Calculated properties

When trigonal ordered Na0.5Li0.5BeAs (P-3m1) is calculated with DFT-PBEsol, the static relative permittivity is 15.7. When orthorhombic C1 N1 (Pnnm) is calculated with r2SCAN+D3(BJ), the static relative permittivity is 6.5. When rhombohedral Cd2 O6 Sb1 Y1 (R3) is calculated with DFT-r2SCAN, the static relative permittivity is 15.3. When tetragonal Li1 Na1 Ra1 Se4 Sn1 (I-4) is calculated with DFT-PBEsol, the static relative permittivity is 10.8. When hexagonal Ca2 I1 N1 (P6_3/mmc) is calculated with DFT-r2SCAN, the static relative permittivity is 13.6. When tetragonal Ag1 Cs1 Mg1 Te2 (I-4m2) is calculated with DFT-PBEsol, the static relative permittivity is 10.7. We ran DFT-PBEsol on trigonal ordered In0.125Sc0.125Al0.75N (P3m1) and found that its static relative permittivity is 10.1. We ran DFT-PBEsol on trigonal O6 Pd2 Ra1 Sr1 (P3m1) and found that its static relative permittivity is 16.1. We ran DFT-PBEsol on monoclinic indium orthotantalate (InTaO4) (C2/m) (-0.75% uniaxial strain along [010]) and found that its static relative permittivity is 14.3. When cubic F6 Ga1 Y1 (Fm-3m) (+2% biaxial strain in the (001) plane, other dimensions held) is calculated with DFT-r2SCAN, the static relative permittivity is 6.0. When monoclinic Ag2 Ba1 S2 Se1 Sr1 (Cm) (at 2 GPa) is calculated with DFT-r2SCAN, the static relative permittivity is 11.7. We ran DFT-PBEsol on triclinic Br2 I4 In1 Rb2 Sc1 (P-1) and found that its static relative permittivity is 13.1. When orthorhombic ditantalum pentoxide (Ta2O5) (Fdd2) (on the lattice of V2O5) is calculated with DFT-r2SCAN, the static relative permittivity is 32.1. When unstrained Ta2O5 (phase not stated) is measured, the static permittivity is 27 (293 K). We ran r2SCAN+D3(BJ)-ATM on monoclinic ordered CsAgCdTe1.5Se0.5 (C2) and found that its static relative permittivity is 12.0. We ran DFT-PBEsol on orthorhombic Al3 Hf2 Ir3 Mg3 Ti1 (Imm2) (+0.75% biaxial strain in the (001) plane) (remark: doubtful) and found that its static relative permittivity is 37.4. We ran DFT-r2SCAN on elpasolite K2LiAlH6 (-0.8% biaxial strain in the (001) plane) and found that its static relative permittivity is 8.8.